{"formula": "amorphous-phase InGaZnO4", "case": "Zn atom (bonded to 4 O; 3.87 Å from the defect) at an O vacancy with one H 2.3 Å away (charge -1; as H on metal; the missing O was bonded to 1 In and 2 Ga; the metals nearest to the vacant site are Ga at 1.5 Å, Zn at 1.6 Å, Zn at 2.3 Å, Ga at 2.5 Å and Ga at 3.0 Å)", "xc": "LAK on r2SCAN geometries", "remark": "such values missed their lab check; a learned potential made the glass; metals trap two of the electrons, and in HSE06 such forms are almost never as stable as charge +1; the sign means little, as η is near 1", "⁶⁷Zn quadrupole coupling constant (C_Q) [MHz]": 20.1}
{"formula": "amorphous In-Zn oxide (In:Zn = 1:1)", "case": "Zn atom (bonded to 4 O at 1.99 to 2.05 Å), defect-free, quenched sample 7", "xc": "r2SCAN meta-GGA", "remark": "such values missed their lab check; a learned potential made the glass", "⁶⁷Zn quadrupole coupling constant (C_Q) [MHz]": -15.5, "electric-field-gradient (EFG) asymmetry η": 0.36}
{"formula": "amorphous In-Zn-O with In:Zn = 1:3", "case": "Zn atom (bonded to 4 O; 3.91 Å from the defect) at an O vacancy holding one H (charge +1; as H on metal; the missing O was bonded to 1 In and 3 Zn; nearest metals In at 1.8 Å, Zn at 2.1 Å, Zn at 2.2 Å, Zn at 2.2 Å and In at 3.3 Å)", "xc": "LAK on r2SCAN geometries", "remark": "such values missed their lab check; a learned potential made the glass", "⁶⁷Zn quadrupole coupling constant (C_Q) [MHz]": 16.6}
{"formula": "amorphous Ga-Zn oxide (Ga:Zn = 2:1)", "case": "Zn atom (with a share of the trapped electrons; neighbours O at 1.99, 2.06 and 2.12 Å; nearest metal Zn at 2.38 Å; 4.31 Å from the defect) at interstitial H (charge -1; as a hydroxyl; nearest metals Ga at 2.4 Å, Zn at 2.6 Å, Zn at 2.7 Å, Zn at 3.1 Å and Ga at 3.2 Å)", "xc": "r2SCAN meta-GGA", "remark": "such values missed their lab check; a learned potential made the glass; metals trap two of the electrons", "⁶⁷Zn quadrupole coupling constant (C_Q) [MHz]": -13.7, "electric-field-gradient (EFG) asymmetry η": 0.32}
{"formula": "amorphous In-Zn oxide (In:Zn = 1:2)", "case": "Zn atom (bonded to 4 O; 2.75 Å from the defect) at an O vacancy holding two H (charge +2; as one H on metal and a hydroxyl; the missing O was bonded to 1 In and 3 Zn; nearest metals Zn at 1.7 Å, In at 1.9 Å, Zn at 2.2 Å, Zn at 2.7 Å and In at 3.3 Å)", "xc": "r2SCAN meta-GGA", "remark": "such values missed their lab check; a learned potential made the glass", "⁶⁷Zn quadrupole coupling constant (C_Q) [MHz]": 25.0, "electric-field-gradient (EFG) asymmetry η": 0.44}
{"formula": "amorphous In-Ga-Zn oxide (In:Ga:Zn = 1:3:6)", "case": "Zn atom (bonded to 4 O; to 5 O without the defect; 3.43 Å from the defect) at an O vacancy (charge +2; the missing O was bonded to 1 Ga and 3 Zn; nearest metals Zn at 2.2 Å, Ga at 2.3 Å, Zn at 2.5 Å, Zn at 2.6 Å and Ga at 3.1 Å)", "xc": "r2SCAN meta-GGA", "remark": "such values missed their lab check; a learned potential made the glass; includes a lasting rearrangement of the glass", "⁶⁷Zn quadrupole coupling constant (C_Q) [MHz]": 21.2, "electric-field-gradient (EFG) asymmetry η": 0.45}
{"formula": "amorphous Ga-Zn-O with Ga:Zn = 1:1", "case": "Zn atom (neighbours O at 1.96, 1.99 and 2.10 Å; H at 1.57 Å; nearest metal Zn at 2.59 Å; 1.57 Å from the defect) at interstitial H (charge -1; as H on metal; nearest metals Zn at 1.6 Å, Zn at 2.0 Å, Zn at 3.2 Å, Ga at 3.2 Å and Zn at 3.5 Å)", "xc": "r2SCAN meta-GGA", "remark": "such values missed their lab check; a learned potential made the glass; usually not the lowest form at this charge", "⁶⁷Zn quadrupole coupling constant (C_Q) [MHz]": -31.9, "electric-field-gradient (EFG) asymmetry η": 0.88}
{"formula": "amorphous Ga-Zn-O with Ga:Zn = 1:2", "case": "Zn atom (bonded to 4 O; 3.46 Å from the defect) at an O vacancy (charge +2; the missing O was bonded to 1 Ga and 2 Zn; nearest metals Zn at 1.8 Å, Ga at 1.9 Å, Zn at 2.2 Å, Ga at 3.1 Å and Zn at 3.4 Å)", "xc": "r2SCAN meta-GGA", "remark": "such values missed their lab check; a learned potential made the glass; includes a lasting rearrangement of the glass; the sign means little, as η is near 1", "⁶⁷Zn quadrupole coupling constant (C_Q) [MHz]": -13.6, "electric-field-gradient (EFG) asymmetry η": 0.98}
{"formula": "amorphous 5:1:6 indium-gallium-zinc oxide", "case": "Zn atom (bonded to 4 O; 2.50 Å from the defect) at interstitial H (charge +1; as a hydroxyl; nearest metals Zn at 2.2 Å, In at 2.5 Å, Zn at 2.5 Å, In at 2.5 Å and In at 2.6 Å)", "xc": "HSE06 on r2SCAN geometries", "remark": "such values missed their lab check; a learned potential made the glass", "⁶⁷Zn quadrupole coupling constant (C_Q) [MHz]": 18.6}
{"formula": "amorphous Ga-Zn-O with Ga:Zn = 1:5", "case": "Zn atom (bonded to 4 O; 3.23 Å from the defect) at interstitial H (charge +1; as a hydroxyl; nearest metals Zn at 2.5 Å, Zn at 2.5 Å, Zn at 2.6 Å, Zn at 2.8 Å and Zn at 2.9 Å)", "xc": "r2SCAN meta-GGA", "remark": "such values missed their lab check; a learned potential made the glass; includes a lasting rearrangement of the glass", "⁶⁷Zn quadrupole coupling constant (C_Q) [MHz]": -14.6, "electric-field-gradient (EFG) asymmetry η": 0.42}
{"formula": "amorphous In-Zn oxide (In:Zn = 1:5)", "case": "Zn atom (bonded to 3 O and 1 H; to 3 O without the defect; 1.66 Å from the defect) at interstitial H (charge -1; as H on metal; nearest metals Zn at 1.6 Å, Zn at 1.7 Å, Zn at 2.4 Å, Zn at 2.5 Å and In at 3.1 Å)", "xc": "HSE06 on r2SCAN geometries", "remark": "such values missed their lab check; a learned potential made the glass; usually not the lowest form at this charge", "⁶⁷Zn quadrupole coupling constant (C_Q) [MHz]": 30.0}
{"formula": "amorphous In-Zn-O with In:Zn = 2:1", "case": "Zn atom (bonded to 4 O at 1.89 to 2.47 Å), defect-free, quenched sample 3", "xc": "HSE06 on r2SCAN geometries", "remark": "such values missed their lab check; a learned potential made the glass", "⁶⁷Zn quadrupole coupling constant (C_Q) [MHz]": 48.3}
{"formula": "amorphous In-Ga-Zn oxide (In:Ga:Zn = 2:1:3)", "case": "Zn atom (bonded to 4 O; to 3 O without the defect; 3.64 Å from the defect) at interstitial H (charge -1; as H on metal; nearest metals Zn at 1.6 Å, In at 1.9 Å, In at 3.1 Å, In at 3.3 Å and Zn at 3.5 Å)", "xc": "HSE06 on r2SCAN geometries", "remark": "such values missed their lab check; a learned potential made the glass; usually not the lowest form at this charge", "⁶⁷Zn quadrupole coupling constant (C_Q) [MHz]": 30.9}
{"formula": "amorphous 4:2:3 indium-gallium-zinc oxide", "case": "Zn atom (bonded to 4 O; 3.77 Å from the defect) at an O vacancy holding one H (charge -1; as H on metal; the missing O was bonded to 1 In, 1 Ga and 2 Zn; nearest metals Ga at 1.7 Å, Zn at 1.9 Å, Zn at 1.9 Å, In at 2.6 Å and Ga at 3.2 Å)", "xc": "r2SCAN meta-GGA", "remark": "such values missed their lab check; a learned potential made the glass; metals trap two of the electrons, and in HSE06 such forms are almost never as stable as charge +1", "⁶⁷Zn quadrupole coupling constant (C_Q) [MHz]": -19.1, "electric-field-gradient (EFG) asymmetry η": 0.24}
{"formula": "amorphous 3:2:1 indium-gallium-zinc oxide", "case": "Zn atom (bonded to 5 O at 1.98 to 2.29 Å), defect-free, quenched sample 5", "xc": "HSE06 on r2SCAN geometries", "remark": "such values missed their lab check; a learned potential made the glass", "⁶⁷Zn quadrupole coupling constant (C_Q) [MHz]": -12.5}
{"formula": "amorphous 2:1:2 indium-gallium-zinc oxide", "case": "Zn atom (bonded to 4 O; 2.49 Å from the defect) at interstitial H (charge -1; as a hydroxyl; nearest metals Zn at 2.3 Å, Zn at 2.4 Å, In at 2.4 Å, Zn at 2.5 Å and Ga at 3.3 Å)", "xc": "HSE06 on r2SCAN geometries", "remark": "such values missed their lab check; a learned potential made the glass; it may ionize in a larger cell; metals trap two of the electrons, and in HSE06 such forms are almost never as stable as charge +1; the sign means little, as η is near 1", "⁶⁷Zn quadrupole coupling constant (C_Q) [MHz]": -17.7}